PBEsol gives W4Mo3 (Fmmm) a density of states within about 0.2 eV of the Fermi energy of 0.535 states/eV per atom.
PBEsol gives PtCu (Pm-3m) (at 12 GPa) a density of states within about 0.2 eV of the Fermi energy of 1.027 states/eV per atom and a mean magnitude of the group velocity on the Fermi surface of 3.252 10⁵ m/s.
PBE+D3(BJ) gives In2Cu (P-3m1, #164) (at 1 GPa) a density of states within about 0.2 eV of the Fermi energy of 0.329 states/eV per atom and a mean magnitude of the group velocity on the Fermi surface of 11.12 10⁵ m/s.
PBE predicts that Sn2SbAuSe5 (P3m1, #156) has a density of states within about 0.2 eV of the Fermi energy of 0.444 states/eV per atom.